Computed values

1. Gd8Nb7O32V in C2, monoclinic: r2SCAN meta-GGA shear modulus 49 GPa, elastic modulus (E) 132 GPa
2. CaHf4N6 in Cmcm, orthorhombic: r2SCAN meta-GGA shear modulus 117 GPa, elastic modulus (E) 292 GPa
3. ErHf3N4 in Pm-3m: r2SCAN meta-GGA shear modulus 178 GPa, elastic modulus (E) 434 GPa
4. Co-åkermanite (Ca2CoO7Si2): r2SCAN+U shear modulus 34 GPa, elastic modulus (E) 92 GPa
5. Ga3Pd5 in Pbam, orthorhombic: r2SCAN meta-GGA shear modulus 41 GPa, elastic modulus (E) 113 GPa
6. GeTe5Zr4 in C2/m, monoclinic: r2SCAN+rVV10 shear modulus 24 GPa, elastic modulus (E) 60 GPa
7. Y3AlO6 in Cmc21: r2SCAN+rVV10 shear modulus 72 GPa, elastic modulus (E) 188 GPa
8. As3Ge3Rb in Pnma, orthorhombic: r2SCAN+rVV10 shear modulus 19 GPa, elastic modulus (E) 45 GPa